DFT results

Sc<sub>2</sub>TaNbO<sub>8</sub> (scandium tantalum niobium oxide) [P2]
functional: r2SCAN
remark: doubtful
hole effective mass (harmonic mean over directions): 2.566 mₑ

Sr-Hf-Ir-Al compound SrHfIrAl [F-43m]
functional: LDA
hole effective mass (harmonic mean over directions): 0.292 mₑ
median optical excitation energy: 2.084 eV

InAl<sub>2</sub>PAs<sub>2</sub> [I-4m2]
functional: PBEsol
hole effective mass (harmonic mean over directions): 0.202 mₑ
Voigt–Reuss–Hill shear modulus: 35.75 GPa
Young's modulus (Voigt–Reuss–Hill average): 91.82 GPa
c<sub>11</sub>: 127.6 GPa
c<sub>12</sub>: 32.33 GPa

BeCdGe<sub>2</sub>As<sub>4</sub> [I-4]
functional: TASK
hole effective mass (harmonic mean over directions): 0.164 mₑ

Cs<sub>2</sub>AuCl (cesium gold chloride) [Fm-3m]
functional: r2SCAN
hole effective mass (harmonic mean over directions): 2.034 mₑ

Al2AsSb [R3m]
functional: SG4
hole effective mass (harmonic mean over directions): 0.191 mₑ

LiHfRhGe (lithium hafnium rhodium germanide) [F-43m]
functional: WC
remark: doubtful
hole effective mass (harmonic mean over directions): 0.638 mₑ

Fr<sub>3</sub>TeS [P-6]
functional: r2SCAN+rVV10
hole effective mass (harmonic mean over directions): 1.204 mₑ